First-principles data

ωB97X-D3(BJ) predicts that gaseous Ge2H6⁻ (doublet, anion of: digermane) (remark: the ion is at best metastable) has a shortest center-to-ligand Ge-H distance of 1.569 Å, a maximum Ge–H distance (central atom to ligand) of 1.619 Å, a Ge–Ge interatomic distance of 2.676 Å, a smallest Ge-Ge-H angle (at the central atom) of 102 degrees, a largest Ge-Ge-H angle (at the central atom) of 145 degrees and a smallest H-Ge-H angle (at the central atom) of 100 degrees.
ωB97X-D3(BJ) predicts that gaseous GeH3Cl⁺ (doublet, cation of: chlorogermane) has a shortest center-to-ligand Ge-H distance of 1.513 Å, a maximum Ge–H distance (central atom to ligand) of 1.628 Å, an interatomic distance d(Ge-Cl) of 2.170 Å, a smallest angle subtended at germanium by its chlorine and hydrogen neighbours of 71 deg, a widest Cl–Ge–H angle of 111 deg and a minimum H-Ge-H angle of 112 deg.